* the gas-phase dissociation GeF3(OH)⁺ → GeF3 + OH⁺: ωB97M-V//ωB97X-D3(BJ) (remark: not checked against measurements) dissociation energy at 0 K 4.76 eV
* PF₃⁻ loss from Ni(CO)₃(PF₃)⁻ to form Ni(CO)₃ in the gas phase: ωB97M-V//ωB97X-D3(BJ) (remark: not checked against measurements) dissociation energy at 0 K 1.57 eV
* gas-phase dissociation AcOMe⁺ → CH3OC(O)CH2 + H⁺, parent molecule: methyl acetate: ωB97M-V//ωB97X-D3(BJ) (remark: not checked against measurements) dissociation energy at 0 K 7.58 eV
* GeH₃(CF₃)⁺ → GeH₂(CF₃)⁺ + H (gas phase): ωB97M-V//ωB97X-D3(BJ) (remark: not checked against measurements) dissociation energy at 0 K 1.50 eV
* gas-phase dissociation Si(vinyl)Cl⁺ → SiCl⁺ + C2H3: ωB97M-V//ωB97X-D3(BJ) (remark: not checked against measurements) dissociation energy at 0 K 2.23 eV
* gas-phase dissociation Ga(allyl)Me⁺ → Ga(allyl)⁺ + CH3: ωB97M-V//ωB97X-D3(BJ) (remark: not checked against measurements) dissociation energy at 0 K 2.52 eV
* gas-phase dissociation GeMe2I2⁻ → GeMeI2 + CH3⁻: ωB97M-V//ωB97X-D3(BJ) (remark: not checked against measurements) dissociation energy at 0 K 4.42 eV
* gas-phase dissociation ZrCpCl⁺ → ZrCp⁺ + Cl: ωB97M-V//ωB97X-D3(BJ) (remark: not checked against measurements) dissociation energy at 0 K 4.77 eV
* gas-phase dissociation Se(OEt)⁺ → Se⁺ + OEt: ωB97M-V//ωB97X-D3(BJ) (remark: not checked against measurements; a structure keeps a stray imaginary mode) dissociation energy at 0 K 3.49 eV
* HfClBr⁺ → HfCl⁺ + Br (gas phase): ωB97M-V//ωB97X-D3(BJ) (remark: not checked against measurements; spin-contaminated) dissociation energy at 0 K 3.85 eV
* the gas-phase dissociation SiHF2⁻ → SiF2 + H⁻: ωB97M-V//ωB97X-D3(BJ) (remark: not checked against measurements) dissociation energy at 0 K 2.61 eV
* the gas-phase dissociation IrCp(CO)(PMe3)⁻ → Ir(CO)(PMe3) + Cp⁻: ωB97M-V//ωB97X-D3(BJ) (remark: not checked against measurements; the ion is at best metastable; a dipole-bound anion wouldn't show in this basis) dissociation energy at 0 K 1.64 eV